Calculated properties

Compound & Symmetry & Case & Functional & Remark & Huang–Rhys factor S for relaxation in charge state +2 from the geometry of charge state +1 & Effective phonon frequency ħΩ for charge state +2 in the +2/+1 configuration coordinate diagram [meV] & Huang–Rhys factor S for relaxation in charge state +1 from the geometry of charge state +2 & Effective phonon frequency ħΩ for charge state +1 in the +2/+1 configuration coordinate diagram [meV] & Emission bandwidth at 0 K for electron capture by a center of charge +2 [eV] \\
\hline
alpha-quartz SiO₂ & P3₂21 & H-As pair (Hᵢ–As_Si), net spin 0 μB at charge +2 and 1 μB at charge +1 & DFT-r2SCAN & it has rearranged away from the named sites; one charge is never the lowest (negative U); the pair isn't bound at some charges; one vibration describes it poorly; such values missed their lab check & 33 & 83 & 33 & 89 & 0.53 \\